First-principles data

harmonic transition-state theory on rev-vdW-DF2 run on the reaction BBr* → B* + Br* on Mo(111) (remark: this method missed its lab check on barriers; no saddle, as the path falls straight to the products; a reactant or product has no intact minimum) finished: log10 of the backward rate constant in s⁻¹ (300 °C, per site at unit coverages) = -13.6
harmonic transition-state theory on optB88-vdW//rev-vdW-DF2 run on *SiBrCl → *SiBr + *Cl on t-MoSi2(112) (tetragonal phase, Si-terminated) (remark: the same calculation in rev-vdW-DF2 missed its lab check on barriers; the surface itself rearranges) finished: log10 of the backward rate constant in s⁻¹ (300 °C, per site at unit coverages) = 7.6
harmonic transition-state theory on rev-vdW-DF2 run on elementary step Si2H6* → SiH3SiH2* + H* on O-covered Ru(0001) with 11.8 preadsorbed O atoms per nm², 1.02 nm² cell (remark: this method missed its lab check on clean surfaces' barriers) finished: log10 of the backward rate constant in s⁻¹ (300 °C, per site at unit coverages) = 7.1
harmonic transition-state theory on r2SCAN+rVV10//rev-vdW-DF2 run on fragmentation SiH3SiH2SiH2(a) → SiH3SiH2(a) + SiH2(a) on (210)-oriented TiSi with silicon termination (axis convention b < c < a) (remark: the same calculation in rev-vdW-DF2 missed its lab check on barriers) finished: log10 of the backward rate constant in s⁻¹ (300 °C, per site at unit coverages) = 4.2
harmonic transition-state theory on r2SCAN+rVV10//rev-vdW-DF2 run on reaction Mo((CH3)3CNH)((CH3)3CN)(NH2)* → Mo((CH3)3CNH)((CH3)3CN)(NH)* + H* on Mo/N-terminated β-Mo2N(001) (remark: the same calculation in rev-vdW-DF2 missed its lab check on barriers) finished: log10 of the backward rate constant in s⁻¹ (300 °C, per site at unit coverages) = 2.0
harmonic transition-state theory on r2SCAN+rVV10//rev-vdW-DF2 run on dissociation of adsorbed H2O2 into adsorbed OOH and H on W(110) (remark: the same calculation in rev-vdW-DF2 missed its lab check on barriers; probably too high; only an estimate, as no saddle converged; a reactant or product has no intact minimum) finished: log10 of the backward rate constant in s⁻¹ (300 °C, per site at unit coverages) = 10.0
harmonic transition-state theory on rev-vdW-DF2 run on AlH(CH3)Cl* → Al(CH3)Cl* + H* on Al/Ir-terminated IrAl(110) (remark: this method missed its lab check on barriers; no saddle was found on the path) finished: log10 of the backward rate constant in s⁻¹ (300 °C, per site at unit coverages) = 11.7, log10 of the reaction probability per collision from the gas (300 °C) = 0.0
harmonic transition-state theory on rev-vdW-DF2 run on adsorbed NH3 + adsorbed I → adsorbed NH2 + adsorbed HI on Al-terminated Al3Ti(110) (remark: this method missed its lab check on barriers) finished: log10 of the backward rate constant in s⁻¹ (300 °C, per site at unit coverages) = 9.1